At the transition-state theory on rev-vdW-DF2//r2SCAN+rVV10 level, the reaction [C4H9S]* + LaCp3 → C5H5* + [C4H9S]La(C5H5)2 (LaCp3 = tris(cyclopentadienyl)lanthanum) at a full inhibitor layer of butanethiol (bound by BuSH → C4H9S* + ½ H2; 6.1 per nm²), less one molecule per cell, on bare (110) face of tungsten (supercell area 1.48 nm², p_gas = 10 Pa) (remark: not checked against measurements; from a constrained structure, not a true saddle; the final products' energy is unknown; the reference layer relaxed to a lower form; with estimated vibrations) shows a log10 of the net rate per site in s⁻¹ at 150 °C, for this reaction in the absence of competing ones of -50.8, a log10 of the net rate per site in s⁻¹ at 250 °C, for this reaction in the absence of competing ones of -41.6 and a log10 of the net rate per site in s⁻¹ at 350 °C, for this reaction in the absence of competing ones of -35.3. At the transition-state theory on optB88-vdW//r2SCAN+rVV10 level, the reaction O-H* + Hf(MeCp)2Me(OMe) → O-Hf(MeCp)2Me* + MeOH (Hf(MeCp)2Me(OMe) = methoxo(methyl)bis(methylcyclopentadienyl)hafnium) on dried a-SiO₂ with strained, exposed Si sites and 1.4 free OH/nm² (supercell area 1.45 nm², p_gas = 10 Pa) (remark: r2SCAN+rVV10 missed its lab check on sticking probabilities; one patch of a glass that a learned potential made; the slab has a lower form; with estimated vibrations) shows a log10 of the net rate per site in s⁻¹ at 150 °C, for this reaction in the absence of competing ones of -2.4, a log10 of the net rate per site in s⁻¹ at 250 °C, for this reaction in the absence of competing ones of 0.5, a log10 of the net rate per site in s⁻¹ at 350 °C, for this reaction in the absence of competing ones of 1.5 and a log10 of the net rate per site in s⁻¹ at 450 °C, for this reaction in the absence of competing ones of 0.7. According to transition-state theory on optB88-vdW//r2SCAN+rVV10, the reaction [C4H11O3Si]H* + MoCl5 → [C4H11O3Si]MoCl4* + HCl at a full inhibitor layer of butyltrihydroxysilane (bound by Si(nBu)(OH)3 → SiC4H11O3* + ½ H2; 5.2 per nm²) on bare (110) face of molybdenum (supercell area 1.54 nm², p_gas = 10 Pa) (remark: not checked against measurements; a product has no bond to the surface, and might desorb; an unconfirmed saddle; each molecule is taken to wait as the bound ion; the adsorbed precursor is ionized, so this holds only at about one per cell; the reference layer relaxed to a lower form; with estimated vibrations) has a log10 of the net rate per site in s⁻¹ at 250 °C, for this reaction in the absence of competing ones of -3.0, a log10 of the net rate per site in s⁻¹ at 400 °C, for this reaction in the absence of competing ones of -1.2 and a log10 of the net rate per site in s⁻¹ at 550 °C, for this reaction in the absence of competing ones of -1.1. According to transition-state theory on rev-vdW-DF2//r2SCAN+rVV10, the reaction MoCl5 → MoCl4* + Cl* at a full inhibitor layer of butanal (bound by butanal → C4H7O* + ½ H2; 6.1 per nm²), less one molecule per cell, on bare (0001) face of cobalt (supercell area 1.47 nm², p_gas = 10 Pa) (remark: not checked against measurements; a higher saddle may lie on the way; its electronic state is in doubt; no saddle was found; the adsorbed precursor is ionized, so this holds only at about one per cell; the inhibitors move aside, over an unknown barrier; the product can fall back, so it assumes a further step that takes 1 s; the products lie above the transition state; the rate leaves out the wait in a deeper state, so may be far too fast; the reference layer relaxed to a lower form; with estimated vibrations) has a log10 of the net rate per site in s⁻¹ at 250 °C, for this reaction in the absence of competing ones of -4.5, a log10 of the net rate per site in s⁻¹ at 400 °C, for this reaction in the absence of competing ones of -6.7 and a log10 of the net rate per site in s⁻¹ at 550 °C, for this reaction in the absence of competing ones of -8.0. At the transition-state theory on ωB97M-V//r2SCAN+rVV10 level, the reaction Si(nPr)Cl3 → Si(nPr)Cl2* + Cl* (Si(nPr)Cl3 = trichloro(propyl)silane) on amorphous HfO2 with 6.7 OH per nm² (1.19 nm² cell, gas at 10 Pa) (remark: r2SCAN+rVV10 missed its lab check on sticking probabilities; a lower path may exist; includes a rearrangement of the surface; one patch of a glass that a learned potential made; other bonds change too; the product can fall back, so it assumes a further step that takes 1 s; with estimated vibrations) shows a log10 of the net rate per site in s⁻¹ at 150 °C, for this reaction in the absence of competing ones of 2.6, a log10 of the net rate per site in s⁻¹ at 250 °C, for this reaction in the absence of competing ones of 1.6, a log10 of the net rate per site in s⁻¹ at 350 °C, for this reaction in the absence of competing ones of -0.4 and a log10 of the net rate per site in s⁻¹ at 450 °C, for this reaction in the absence of competing ones of -2.4. According to transition-state theory on HSE06-D3(BJ)//r2SCAN+rVV10, the reaction O-H* + Hf(NEtMe)4 → O-Hf(NEtMe)3* + HNEtMe (Hf(NEtMe)4 = tetrakis(ethylmethylamido)hafnium) on Si(100)-(2×1) with one Si–OH and one Si–H per dimer and all Si–OH sites along the same edge of the row (supercell area 1.18 nm², p_gas = 10 Pa) (remark: r2SCAN+rVV10 missed its lab check on sticking probabilities; an upper limit; crowded by its periodic images; no saddle was found) has a log10 of the net rate per site in s⁻¹ at 150 °C, for this reaction in the absence of competing ones of 4.1, a log10 of the net rate per site in s⁻¹ at 250 °C, for this reaction in the absence of competing ones of 4.1, a log10 of the net rate per site in s⁻¹ at 350 °C, for this reaction in the absence of competing ones of 4.0 and a log10 of the net rate per site in s⁻¹ at 450 °C, for this reaction in the absence of competing ones of 4.0. At the transition-state theory on optB88-vdW//r2SCAN+rVV10 level, the reaction RuO4 → RuO4* (between the inhibitors) at a full inhibitor layer of thiophene (bound by thiophene → C4H3S* + ½ H2; 4.7 per nm²) on bare Cu(111) (1.48 nm² cell, gas at 10 Pa) (remark: not checked against measurements; from a constrained structure, not a true saddle; the adsorbed precursor is ionized, so this holds only at about one per cell; the inhibitors move aside, over an unknown barrier; the top may be a constrained point on the way into the layer; with estimated vibrations) shows a log10 of the net rate per site in s⁻¹ at 150 °C, for this reaction in the absence of competing ones of 4.2, a log10 of the net rate per site in s⁻¹ at 250 °C, for this reaction in the absence of competing ones of 2.1 and a log10 of the net rate per site in s⁻¹ at 350 °C, for this reaction in the absence of competing ones of -0.3. At the transition-state theory on optB88-vdW//r2SCAN+rVV10 level, the reaction Mo(PhEt)2 → Mo(PhEt)* + PhEt (Mo(PhEt)2 = bis(ethylbenzene)molybdenum) on OH-terminated a-WO₃ (4.1 OH/nm²) as a model for tungsten native oxide (supercell area 1.46 nm², p_gas = 10 Pa) (remark: r2SCAN+rVV10 missed its lab check on sticking probabilities; a lower path may exist; an electron probably moves on adsorption; an upper limit; from a constrained structure, not a true saddle; its electronic state is in doubt; one patch of a glass that a learned potential made; the adsorbed molecule is an ion; with estimated vibrations) shows a log10 of the net rate per site in s⁻¹ at 150 °C, for this reaction in the absence of competing ones of -0.2, a log10 of the net rate per site in s⁻¹ at 250 °C, for this reaction in the absence of competing ones of 1.9, a log10 of the net rate per site in s⁻¹ at 350 °C, for this reaction in the absence of competing ones of 3.1 and a log10 of the net rate per site in s⁻¹ at 450 °C, for this reaction in the absence of competing ones of 2.5. At the transition-state theory on r2SCAN+rVV10 level, the reaction MoO2(acac)2 → C10H13MoO6* + H* (by C-H scission, on the surface's metal atoms; MoO2(acac)2 = bis(acetylacetonato)dioxomolybdenum) at a full inhibitor layer of butanethiol (bound by BuSH → C4H9S* + ½ H2; 5.6 per nm²) on bare TiN(100) (1.78 nm² cell, gas at 10 Pa) (remark: not checked against measurements; from a constrained structure, not a true saddle; its electronic state is in doubt; the final products' energy is unknown; the reference layer relaxed to a lower form; with estimated vibrations) shows a log10 of the net rate per site in s⁻¹ at 150 °C, for this reaction in the absence of competing ones of -46.1, a log10 of the net rate per site in s⁻¹ at 250 °C, for this reaction in the absence of competing ones of -38.4 and a log10 of the net rate per site in s⁻¹ at 350 °C, for this reaction in the absence of competing ones of -33.1. According to transition-state theory on r2SCAN+rVV10, the reaction Ge-H* + PH2(tBu) → Ge-PH(tBu)* + H2 (PH2(tBu) = (tert-butyl)phosphine) on Ge(100)-(2×1), with one H on each dimer atom (1.28 nm² cell, gas at 10 Pa) (remark: this method missed its lab check on sticking probabilities; with estimated vibrations) has a log10 of the net rate per site in s⁻¹ at 150 °C, for this reaction in the absence of competing ones of -18.2, a log10 of the net rate per site in s⁻¹ at 250 °C, for this reaction in the absence of competing ones of -14.8, a log10 of the net rate per site in s⁻¹ at 350 °C, for this reaction in the absence of competing ones of -12.4 and a log10 of the net rate per site in s⁻¹ at 450 °C, for this reaction in the absence of competing ones of -10.7. At the transition-state theory on HSE06-D3(BJ)//r2SCAN+rVV10 level, the reaction [C6H5O]* + MoCl5 → Cl* + [C6H5O]MoCl4 at a full inhibitor layer of phenol (bound by phenol → C6H5O* + H*; 1.7 per nm²), less one molecule per cell, on a-Si₃N₄ slab terminated by NH₂ (4.3 nm⁻²) and NH (4.3 nm⁻²) (supercell area 1.16 nm², p_gas = 10 Pa) (remark: not checked against measurements; from a constrained structure, not a true saddle; its edge-sharing tetrahedra may be unusually reactive; its electronic state is in doubt; one patch of a glass that a learned potential made; the slab has a lower form; with estimated vibrations) shows a log10 of the net rate per site in s⁻¹ at 250 °C, for this reaction in the absence of competing ones of -12.5, a log10 of the net rate per site in s⁻¹ at 400 °C, for this reaction in the absence of competing ones of -9.3 and a log10 of the net rate per site in s⁻¹ at 550 °C, for this reaction in the absence of competing ones of -8.0. At the transition-state theory on rev-vdW-DF2//r2SCAN+rVV10 level, the reaction [C4H9S]* + Hf(NMe2)4 → NMe2* + [C4H9S]Hf(NMe2)3 (Hf(NMe2)4 = tetrakis(dimethylamido)hafnium) at a full inhibitor layer of butanethiol (bound by BuSH → C4H9S* + H*; 2.5 per nm²), less one molecule per cell, on clean TiC(100) (supercell area 1.21 nm², p_gas = 10 Pa) (remark: not checked against measurements; crowded by its periodic images; from a constrained structure, not a true saddle; the separated products may be too high; with estimated vibrations) shows a log10 of the net rate per site in s⁻¹ at 150 °C, for this reaction in the absence of competing ones of -9.9, a log10 of the net rate per site in s⁻¹ at 250 °C, for this reaction in the absence of competing ones of -5.4 and a log10 of the net rate per site in s⁻¹ at 350 °C, for this reaction in the absence of competing ones of -4.1. At the transition-state theory on r2SCAN+rVV10 level, the reaction [C6H17N2Si]* + Ru(acac)2(CO)2 → [C6H17N2Si]Ru(acac)2(CO)* + CO (Ru(acac)2(CO)2 = bis(acetylacetonato)dicarbonylruthenium) at a full inhibitor layer of bis(dimethylamino)dimethylsilane (bound by SiMe2(NMe2)2 → SiC6H17N2* + ½ H2; 1.9 per nm²) on bare Ru(0001) (1.57 nm² cell, gas at 10 Pa) (remark: not checked against measurements; from a constrained structure, not a true saddle; with estimated vibrations) shows a log10 of the net rate per site in s⁻¹ at 150 °C, for this reaction in the absence of competing ones of -18.1, a log10 of the net rate per site in s⁻¹ at 250 °C, for this reaction in the absence of competing ones of -15.3 and a log10 of the net rate per site in s⁻¹ at 350 °C, for this reaction in the absence of competing ones of -13.4. At the transition-state theory on ωB97M-V//r2SCAN+rVV10 level, the reaction Ru(dmbd)(CO)2* + H2 → Ru(dmbd)(CO)2(H2) (which leaves the surface) on hydroxylated monoclinic ZrO2(-111), with 4.5 bridging OH per nm², carrying the product of Ru(dmbd)(CO)3 → Ru(dmbd)(CO)2* + CO (supercell area 1.33 nm², p_gas = 10 Pa) (remark: not checked against measurements) shows a log10 of the net rate per site in s⁻¹ at 150 °C, for this reaction in the absence of competing ones of -2.6, a log10 of the net rate per site in s⁻¹ at 250 °C, for this reaction in the absence of competing ones of -1.2, a log10 of the net rate per site in s⁻¹ at 350 °C, for this reaction in the absence of competing ones of -0.3 and a log10 of the net rate per site in s⁻¹ at 450 °C, for this reaction in the absence of competing ones of 0.4. At the transition-state theory on rev-vdW-DF2//r2SCAN+rVV10 level, the reaction MoF6 → MoF5* + F* at a full inhibitor layer of butylphosphonic acid (bound by BuPO3H2 + OH* → PC4H10O3* + H2O; 5.4 per nm²) on a-Al₂O₃ with a surface OH coverage of 7.2 per nm² (supercell area 1.11 nm², p_gas = 10 Pa) (remark: not checked against measurements; from a constrained structure, not a true saddle; one patch of a glass that a learned potential made; the final products' energy is unknown; the reference layer relaxed to a lower form; the slab has a lower form; with estimated vibrations) shows a log10 of the net rate per site in s⁻¹ at 250 °C, for this reaction in the absence of competing ones of -56.6, a log10 of the net rate per site in s⁻¹ at 400 °C, for this reaction in the absence of competing ones of -44.3 and a log10 of the net rate per site in s⁻¹ at 550 °C, for this reaction in the absence of competing ones of -36.4. According to transition-state theory on HSE06-D3(BJ)//r2SCAN+rVV10, the reaction Ge-H* + RuCp2 → Ge-Ru(C5H5)* + CpH (RuCp2 = bis(cyclopentadienyl)ruthenium) on Si0.5Ge0.5(100)-(2×1), with one H on each dimer atom (1.22 nm² cell, gas at 10 Pa) (remark: r2SCAN+rVV10 missed its lab check on sticking probabilities; one random arrangement of the alloy; with estimated vibrations) has a log10 of the net rate per site in s⁻¹ at 150 °C, for this reaction in the absence of competing ones of -18.9, a log10 of the net rate per site in s⁻¹ at 250 °C, for this reaction in the absence of competing ones of -14.4, a log10 of the net rate per site in s⁻¹ at 350 °C, for this reaction in the absence of competing ones of -11.4 and a log10 of the net rate per site in s⁻¹ at 450 °C, for this reaction in the absence of competing ones of -9.2. At the transition-state theory on rev-vdW-DF2//r2SCAN+rVV10 level, the reaction WF5* + H2 → WHF4* + HF on disordered RuO2 layer on Ru(0001), with 3.8 OH per nm² (a model of ruthenium's native oxide), carrying the product of WF6 → WF5* + F* (with further changes of bonds) (supercell area 1.57 nm², p_gas = 10 Pa) (remark: not checked against measurements; its electronic state is in doubt; one patch of a glass that a learned potential made; the precursor's own reaction is doubtful) shows a log10 of the net rate per site in s⁻¹ at 150 °C, for this reaction in the absence of competing ones of -15.4, a log10 of the net rate per site in s⁻¹ at 250 °C, for this reaction in the absence of competing ones of -11.9, a log10 of the net rate per site in s⁻¹ at 350 °C, for this reaction in the absence of competing ones of -9.6 and a log10 of the net rate per site in s⁻¹ at 450 °C, for this reaction in the absence of competing ones of -7.9.